{"formula": "Ni3Pd", "sg": "I4/mmm", "xc": "MACE-MPA-0 (machine-learned potential)", "formation enthalpy [eV/atom]": 0.04}